Simulation summary

With PET-OMAD-S (machine-learned potential), we obtain for LaYIn2Sc4Te4 (space group I4mm) (remark: doubtful: the cell and its end members may not have kept one structure) an energy of mixing from YInSc2Te2 and LaInSc2Te2 in the P4mm structure of 3.216 meV/atom.